{"formula": "gaseous TiCpF", "case": "name: (cyclopentadienyl)fluorotitanium", "xc": "G0W0@ωB97X-D3(BJ)//ωB97X-D3(BJ)", "remark": "not checked against measurements", "ionization energy of occupied level 7, counted from the highest, degenerate levels grouped [eV]": 14.2, "ionization energy of occupied level 8, counted from the highest, degenerate levels grouped [eV]": 18.0, "ionization energy of occupied level 9, counted from the highest, degenerate levels grouped [eV]": 18.4, "ionization energy of occupied level 10, counted from the highest, degenerate levels grouped [eV]": 22.9, "ionization energy of occupied level 11, counted from the highest, degenerate levels grouped [eV]": 27.4, "ionization energy of occupied level 12, counted from the highest, degenerate levels grouped [eV]": 34.0}
{"formula": "gaseous RuCpCl(CO)", "case": "name: carbonylchloro(cyclopentadienyl)ruthenium", "xc": "G0W0@ωB97X-D3(BJ)//ωB97X-D3(BJ)", "remark": "not checked against measurements", "ionization energy of occupied level 7, counted from the highest, degenerate levels grouped [eV]": 11.1, "ionization energy of occupied level 8, counted from the highest, degenerate levels grouped [eV]": 11.8, "ionization energy of occupied level 9, counted from the highest, degenerate levels grouped [eV]": 14.0, "ionization energy of occupied level 10, counted from the highest, degenerate levels grouped [eV]": 14.2, "ionization energy of occupied level 11, counted from the highest, degenerate levels grouped [eV]": 14.9, "ionization energy of occupied level 12, counted from the highest, degenerate levels grouped [eV]": 15.7}
{"formula": "gaseous Mo(iPr)F5", "case": "name: pentafluoro(isopropyl)molybdenum", "xc": "G0W0@ωB97X-D3(BJ)//ωB97X-D3(BJ)", "remark": "not checked against measurements", "ionization energy of occupied level 7, counted from the highest, degenerate levels grouped [eV]": 15.0, "ionization energy of occupied level 8, counted from the highest, degenerate levels grouped [eV]": 15.0, "ionization energy of occupied level 9, counted from the highest, degenerate levels grouped [eV]": 15.4, "ionization energy of occupied level 10, counted from the highest, degenerate levels grouped [eV]": 15.7, "ionization energy of occupied level 11, counted from the highest, degenerate levels grouped [eV]": 15.8, "ionization energy of occupied level 12, counted from the highest, degenerate levels grouped [eV]": 16.2}
{"formula": "gaseous As(OEt)2", "case": "name: diethoxoarsenic", "xc": "G0W0@ωB97X-D3(BJ)//ωB97X-D3(BJ)", "remark": "not checked against measurements", "ionization energy of occupied level 7, counted from the highest, degenerate levels grouped [eV]": 11.8, "ionization energy of occupied level 8, counted from the highest, degenerate levels grouped [eV]": 12.9, "ionization energy of occupied level 9, counted from the highest, degenerate levels grouped [eV]": 13.2, "ionization energy of occupied level 10, counted from the highest, degenerate levels grouped [eV]": 13.7, "ionization energy of occupied level 11, counted from the highest, degenerate levels grouped [eV]": 14.3, "ionization energy of occupied level 12, counted from the highest, degenerate levels grouped [eV]": 14.3}
{"formula": "gaseous AsH(OH)", "case": "name: hydrido(hydroxo)arsenic", "xc": "G0W0@ωB97X-D3(BJ)//ωB97X-D3(BJ)", "remark": "not checked against measurements", "ionization energy of occupied level 7, counted from the highest, degenerate levels grouped [eV]": 15.9, "ionization energy of occupied level 8, counted from the highest, degenerate levels grouped [eV]": 16.3, "ionization energy of occupied level 9, counted from the highest, degenerate levels grouped [eV]": 19.9, "ionization energy of occupied level 10, counted from the highest, degenerate levels grouped [eV]": 20.5, "ionization energy of occupied level 11, counted from the highest, degenerate levels grouped [eV]": 31.3}
{"formula": "gaseous HfI4", "case": "name: hafnium tetraiodide", "xc": "G0W0@ωB97X-D3(BJ)//ωB97X-D3(BJ)", "remark": "not checked against measurements", "ionization energy of occupied level 7, counted from the highest, degenerate levels grouped [eV]": 21.3}
{"formula": "gaseous TiF(NH2)", "case": "name: amidofluorotitanium", "xc": "G0W0@ωB97X-D3(BJ)//ωB97X-D3(BJ)", "remark": "not checked against measurements", "ionization energy of occupied level 7, counted from the highest, degenerate levels grouped [eV]": 16.1, "ionization energy of occupied level 8, counted from the highest, degenerate levels grouped [eV]": 25.8, "ionization energy of occupied level 9, counted from the highest, degenerate levels grouped [eV]": 34.5}
{"formula": "gaseous ZrCl3(O2CH)", "case": "name: trichloro(formato)zirconium", "xc": "G0W0@ωB97X-D3(BJ)//ωB97X-D3(BJ)", "remark": "not checked against measurements", "ionization energy of occupied level 7, counted from the highest, degenerate levels grouped [eV]": 13.0, "ionization energy of occupied level 8, counted from the highest, degenerate levels grouped [eV]": 13.3, "ionization energy of occupied level 9, counted from the highest, degenerate levels grouped [eV]": 13.5, "ionization energy of occupied level 10, counted from the highest, degenerate levels grouped [eV]": 13.8, "ionization energy of occupied level 11, counted from the highest, degenerate levels grouped [eV]": 16.8, "ionization energy of occupied level 12, counted from the highest, degenerate levels grouped [eV]": 17.7}
{"formula": "gaseous Ga(OEt)2", "case": "name: diethoxogallium", "xc": "G0W0@ωB97X-D3(BJ)//ωB97X-D3(BJ)", "remark": "not checked against measurements", "ionization energy of occupied level 7, counted from the highest, degenerate levels grouped [eV]": 11.8, "ionization energy of occupied level 8, counted from the highest, degenerate levels grouped [eV]": 13.3, "ionization energy of occupied level 9, counted from the highest, degenerate levels grouped [eV]": 13.6, "ionization energy of occupied level 10, counted from the highest, degenerate levels grouped [eV]": 14.1, "ionization energy of occupied level 11, counted from the highest, degenerate levels grouped [eV]": 14.6, "ionization energy of occupied level 12, counted from the highest, degenerate levels grouped [eV]": 15.3}
{"formula": "gaseous BF3(NH3)", "case": "name: amminetrifluoroboron", "xc": "G0W0@ωB97X-D3(BJ)//ωB97X-D3(BJ)", "ionization energy of occupied level 7, counted from the highest, degenerate levels grouped [eV]": 19.6, "ionization energy of occupied level 8, counted from the highest, degenerate levels grouped [eV]": 19.7}
{"formula": "gaseous c-C4H7F", "case": "name: fluorocyclobutane", "xc": "G0W0@ωB97X-D3(BJ)//ωB97X-D3(BJ)", "ionization energy of occupied level 7, counted from the highest, degenerate levels grouped [eV]": 15.8, "ionization energy of occupied level 8, counted from the highest, degenerate levels grouped [eV]": 17.2, "ionization energy of occupied level 9, counted from the highest, degenerate levels grouped [eV]": 17.7, "ionization energy of occupied level 10, counted from the highest, degenerate levels grouped [eV]": 19.3}
{"formula": "gaseous SnMe2Br", "case": "name: bromodimethyltin", "xc": "G0W0@ωB97X-D3(BJ)//ωB97X-D3(BJ)", "remark": "not checked against measurements", "ionization energy of occupied level 7, counted from the highest, degenerate levels grouped [eV]": 11.2, "ionization energy of occupied level 8, counted from the highest, degenerate levels grouped [eV]": 11.3, "ionization energy of occupied level 9, counted from the highest, degenerate levels grouped [eV]": 14.4, "ionization energy of occupied level 10, counted from the highest, degenerate levels grouped [eV]": 14.6, "ionization energy of occupied level 11, counted from the highest, degenerate levels grouped [eV]": 14.9, "ionization energy of occupied level 12, counted from the highest, degenerate levels grouped [eV]": 15.5}
{"formula": "gaseous ZrClI", "case": "name: chloroiodozirconium", "xc": "G0W0@ωB97X-D3(BJ)//ωB97X-D3(BJ)", "remark": "not checked against measurements", "ionization energy of occupied level 7, counted from the highest, degenerate levels grouped [eV]": 20.6, "ionization energy of occupied level 8, counted from the highest, degenerate levels grouped [eV]": 24.3, "ionization energy of occupied level 9, counted from the highest, degenerate levels grouped [eV]": 37.0, "ionization energy of occupied level 10, counted from the highest, degenerate levels grouped [eV]": 38.2}
{"formula": "gaseous RuCpMe(CO)", "case": "name: carbonyl(cyclopentadienyl)(methyl)ruthenium", "xc": "G0W0@ωB97X-D3(BJ)//ωB97X-D3(BJ)", "remark": "not checked against measurements", "ionization energy of occupied level 7, counted from the highest, degenerate levels grouped [eV]": 13.3, "ionization energy of occupied level 8, counted from the highest, degenerate levels grouped [eV]": 13.6, "ionization energy of occupied level 9, counted from the highest, degenerate levels grouped [eV]": 14.1, "ionization energy of occupied level 10, counted from the highest, degenerate levels grouped [eV]": 14.5, "ionization energy of occupied level 11, counted from the highest, degenerate levels grouped [eV]": 15.0, "ionization energy of occupied level 12, counted from the highest, degenerate levels grouped [eV]": 15.0}
{"formula": "gaseous Si(SiCl3)", "case": "name: (trichlorosilyl)silicon", "xc": "G0W0@ωB97X-D3(BJ)//ωB97X-D3(BJ)", "remark": "not checked against measurements", "ionization energy of occupied level 7, counted from the highest, degenerate levels grouped [eV]": 12.7, "ionization energy of occupied level 8, counted from the highest, degenerate levels grouped [eV]": 13.0, "ionization energy of occupied level 9, counted from the highest, degenerate levels grouped [eV]": 13.2, "ionization energy of occupied level 10, counted from the highest, degenerate levels grouped [eV]": 14.6, "ionization energy of occupied level 11, counted from the highest, degenerate levels grouped [eV]": 15.8, "ionization energy of occupied level 12, counted from the highest, degenerate levels grouped [eV]": 16.1}
{"formula": "gaseous benzotriazole", "xc": "G0W0@ωB97X-D3(BJ)//ωB97X-D3(BJ)", "ionization energy of occupied level 7, counted from the highest, degenerate levels grouped [eV]": 13.2, "ionization energy of occupied level 8, counted from the highest, degenerate levels grouped [eV]": 13.5, "ionization energy of occupied level 9, counted from the highest, degenerate levels grouped [eV]": 15.4, "ionization energy of occupied level 10, counted from the highest, degenerate levels grouped [eV]": 15.7, "ionization energy of occupied level 11, counted from the highest, degenerate levels grouped [eV]": 15.9, "ionization energy of occupied level 12, counted from the highest, degenerate levels grouped [eV]": 17.5}
{"formula": "gaseous Ru(allyl)2(CO)", "case": "name: bis(allyl)(carbonyl)ruthenium", "xc": "G0W0@ωB97X-D3(BJ)//ωB97X-D3(BJ)", "remark": "not checked against measurements", "ionization energy of occupied level 7, counted from the highest, degenerate levels grouped [eV]": 11.9, "ionization energy of occupied level 8, counted from the highest, degenerate levels grouped [eV]": 13.3, "ionization energy of occupied level 9, counted from the highest, degenerate levels grouped [eV]": 13.4, "ionization energy of occupied level 10, counted from the highest, degenerate levels grouped [eV]": 13.7, "ionization energy of occupied level 11, counted from the highest, degenerate levels grouped [eV]": 14.6, "ionization energy of occupied level 12, counted from the highest, degenerate levels grouped [eV]": 14.7}
{"formula": "gaseous SiMe3(Me-amd)", "case": "name: (N,N'-dimethylacetamidinato)trimethylsilane", "xc": "G0W0@ωB97X-D3(BJ)//ωB97X-D3(BJ)", "ionization energy of occupied level 7, counted from the highest, degenerate levels grouped [eV]": 13.5, "ionization energy of occupied level 8, counted from the highest, degenerate levels grouped [eV]": 13.6, "ionization energy of occupied level 9, counted from the highest, degenerate levels grouped [eV]": 13.9, "ionization energy of occupied level 10, counted from the highest, degenerate levels grouped [eV]": 14.2, "ionization energy of occupied level 11, counted from the highest, degenerate levels grouped [eV]": 14.8, "ionization energy of occupied level 12, counted from the highest, degenerate levels grouped [eV]": 15.7}
{"formula": "gaseous SnF2Cl", "case": "name: chlorodifluorotin", "xc": "G0W0@ωB97X-D3(BJ)//ωB97X-D3(BJ)", "remark": "not checked against measurements", "ionization energy of occupied level 7, counted from the highest, degenerate levels grouped [eV]": 15.2, "ionization energy of occupied level 8, counted from the highest, degenerate levels grouped [eV]": 15.4, "ionization energy of occupied level 9, counted from the highest, degenerate levels grouped [eV]": 15.4, "ionization energy of occupied level 10, counted from the highest, degenerate levels grouped [eV]": 15.9, "ionization energy of occupied level 11, counted from the highest, degenerate levels grouped [eV]": 17.7, "ionization energy of occupied level 12, counted from the highest, degenerate levels grouped [eV]": 18.2}
{"formula": "gaseous TaF5", "case": "name: tantalum pentafluoride", "xc": "G0W0@ωB97X-D3(BJ)//ωB97X-D3(BJ)", "remark": "not checked against measurements", "ionization energy of occupied level 7, counted from the highest, degenerate levels grouped [eV]": 37.0, "ionization energy of occupied level 8, counted from the highest, degenerate levels grouped [eV]": 37.7}